Calculations on the hydrogen interstitial in Zr(PO$_4$)F (space group C2/c) with hybrid DFT (HSE06) yield a (1+/1−) level relative to the valence band maximum of 4.40 eV and a (1+/1−) level's depth below the conduction band minimum of 1.73 eV.
With DFT (r2SCAN), we obtain for the copper interstitial next to magnesium on the silicon site in alpha-quartz SiO$_2$ (space group P3$_2$21) (remark: the host may rearrange around Mg_Si–Cu_i(-3); Mg_Si–Cu_i(-3) may not be converged; Mg_Si–Cu_i can rearrange into a lower defect) a (1−/3−) level relative to the valence band maximum of 6.61 eV.